Calculated properties

Nb4GaC3 (P63/mmc)
functional: PET-MAD-S 1.6 (machine-learned potential)
lowest ω_opt(Γ) (< 0 if imaginary): 48.56 1/cm

C20H14N2O8 (P-1, no. 2), pressurized to 2 GPa
functional: r²SCAN+D3(BJ)
lowest ω_opt(Γ) (< 0 if imaginary): 55.44 1/cm

C4H16Cl4FeN2 (P21/c)
functional: rVV10
lowest ω_opt(Γ) (< 0 if imaginary): 31.64 1/cm

Be2Sn2P3Bi (C2, no. 5)
functional: vdW-DF2
lowest ω_opt(Γ) (< 0 if imaginary): 73.75 1/cm

Au5PS4Cl2 (Cm, no. 8)
functional: MACE-MPA-0 (machine-learned potential)
lowest ω_opt(Γ) (< 0 if imaginary): -28.61 1/cm

Ga6PdBa (P4/mmm, no. 123)
functional: PET-OMAD-S (machine-learned potential)
lowest ω_opt(Γ) (< 0 if imaginary): 55.65 1/cm

IrRhCo8 (P3m1, no. 156)
functional: SevenNet-0 (machine-learned potential)
lowest ω_opt(Γ) (< 0 if imaginary): 34.22 1/cm

Sn7Nb10 (P-31m, no. 162)
functional: PBEsol
lowest ω_opt(Γ) (< 0 if imaginary): 67.49 1/cm

Lu4CGa2 (I4/mmm, no. 139)
functional: SevenNet-0 (machine-learned potential)
lowest ω_opt(Γ) (< 0 if imaginary): 36.63 1/cm

MnHg3S2Te2 (R-3m)
functional: PET-OMat-S (machine-learned potential)
lowest ω_opt(Γ) (< 0 if imaginary): -46.64 1/cm

Ir2CuAl (P4/mmm)
functional: PBEsol
lowest ω_opt(Γ) (< 0 if imaginary): 72.49 1/cm

Zr6CO2 (P-31m, no. 162)
functional: PET-MAD-S 1.6 (machine-learned potential)
lowest ω_opt(Γ) (< 0 if imaginary): 113.2 1/cm

Mn3GaVSe8 (R3m)
functional: MACE-MPA-0 (machine-learned potential)
lowest ω_opt(Γ) (< 0 if imaginary): 70.50 1/cm

FeIrPt6 (I4/mmm)
functional: PBEsol
lowest ω_opt(Γ) (< 0 if imaginary): 85.79 1/cm

Mo2Mg4N (I4/mmm, no. 139)
functional: PET-OMat-S (machine-learned potential)
lowest ω_opt(Γ) (< 0 if imaginary): -112.4 1/cm

bromoform (CHBr3) (P63), at 1.5 GPa
functional: rVV10
lowest ω_opt(Γ) (< 0 if imaginary): 47.08 1/cm

WTiCdO6 (P-31c, no. 163)
functional: PBEsol
lowest ω_opt(Γ) (< 0 if imaginary): -82.41 1/cm

CuHgTa (P4/nmm, no. 129)
functional: PET-OMat-S (machine-learned potential)
lowest ω_opt(Γ) (< 0 if imaginary): 13.64 1/cm

Ni7PtPdFe3 (Pmmm, no. 47)
functional: SevenNet-0 (machine-learned potential)
lowest ω_opt(Γ) (< 0 if imaginary): 44.52 1/cm

In3GaAs2Sb2 (Pmm2)
functional: r2SCAN
lowest ω_opt(Γ) (< 0 if imaginary): 37.26 1/cm

SbNO2Cl6 (Cmmm, no. 65)
functional: SevenNet-l3i5+D3(BJ) (machine-learned potential)
lowest ω_opt(Γ) (< 0 if imaginary): -380.4 1/cm

C6H3I3 (P2_12_12_1, no. 19), pressurized to 3 GPa
functional: HSE06+D3
lowest ω_opt(Γ) (< 0 if imaginary): 28.40 1/cm

Ca2SrN2 (P-3m1, no. 164)
functional: WC
lowest ω_opt(Γ) (< 0 if imaginary): 93.69 1/cm

V5CuCo4 (P4/mmm)
functional: PET-OMat-S (machine-learned potential)
lowest ω_opt(Γ) (< 0 if imaginary): 65.94 1/cm

Ni3AgSn2Bi (Cm)
functional: MACE-MPA-0 (machine-learned potential)
lowest ω_opt(Γ) (< 0 if imaginary): 53.25 1/cm

ordered Ge0.75Si0.25 (P2_1/m, no. 11), biaxially strained by +1% in the (001) plane
functional: r2SCAN
lowest ω_opt(Γ) (< 0 if imaginary): 66.69 1/cm

PtCo6Ge4 (P3m1, no. 156)
functional: PBEsol
lowest ω_opt(Γ) (< 0 if imaginary): 51.07 1/cm

SnZnAl2N4 (Pm, no. 6)
functional: PBEsol
lowest ω_opt(Γ) (< 0 if imaginary): 109.4 1/cm

Ga6AuLa (P4/mmm, no. 123)
functional: PET-OMAD-S (machine-learned potential)
lowest ω_opt(Γ) (< 0 if imaginary): 30.53 1/cm

Ga3InAs2Sb2 (Pmm2, no. 25)
functional: PET-OMat-S (machine-learned potential)
lowest ω_opt(Γ) (< 0 if imaginary): 50.40 1/cm

AlInSrS4 (P4/nbm, no. 125)
functional: PBEsol
lowest ω_opt(Γ) (< 0 if imaginary): 58.23 1/cm

AuCuZn2 (Pmmn)
functional: PBEsol
lowest ω_opt(Γ) (< 0 if imaginary): 60.21 1/cm